Computed values

Compound	Symmetry	Theory	Result
Ta2CdC	P63/mmc	r2SCAN+rVV10	D$_{calc}$ 13.19 g/cc; cohesive energy per atom 6.84 eV atom⁻¹; D(E$_{F}$) 0.247 per eV per atom
Mg$_{2}$CuIn	P4/mmm	r2SCAN	D$_{calc}$ 5.01 g/cc; cohesive energy per atom 2.52 eV atom⁻¹; D(E$_{F}$) 0.329 per eV per atom
Th$_{2}$Zr$_{3}$Pt$_{3}$	Cmcm	r2SCAN	D$_{calc}$ 12.17 g/cc; ΔE vs. competing phases 101 meV per atom; cohesive energy per atom 6.62 eV atom⁻¹; D(E$_{F}$) 1.06 per eV per atom
DyMgCoNi$_{3}$	R3m	r2SCAN	D$_{calc}$ 8.28 g/cc; ΔE vs. competing phases 11 meV per atom; D(E$_{F}$) 0.40 per eV per atom
inverse perovskite Ba$_{3}$PbO	-	r2SCAN+rVV10	D$_{calc}$ 6.50 g/cc; ΔE vs. competing phases -66 meV per atom; cohesive energy per atom 4.17 eV atom⁻¹; D(E$_{F}$) 0.02 per eV per atom
Rh3Cd2Ge	P-3m1	r2SCAN	D$_{calc}$ 10.93 g/cc; ΔE vs. competing phases 43 meV per atom; cohesive energy per atom 4.00 eV atom⁻¹; D(E$_{F}$) 0.19 per eV per atom
Heusler Rh2CuSn	Fm-3m	PBEsol	D$_{calc}$ 11.21 g/cc; D(E$_{F}$) 0.40 per eV per atom
Au$_{3}$I$_{2}$Br	Cmme	r2SCAN+rVV10	D$_{calc}$ 8.41 g/cc; ΔE vs. competing phases 7 meV per atom; cohesive energy per atom 2.69 eV atom⁻¹